| formula | symmetry | system | theory | remark | shortest Ir-O distance (among the unstrained crystal's neighbours, at the highest stress) [Å] | longest Ir-O distance (among the unstrained crystal's neighbours, at the highest stress) [Å] |
|---|---|---|---|---|---|---|
| IrO2 | P4_2/mnm, #136 | rutile-type structure, in shear on (001) along [010], other stresses relaxed | r2SCAN meta-GGA | run without spin, though a magnetic state lies lower at the highest stress | 1.96 | 2.10 |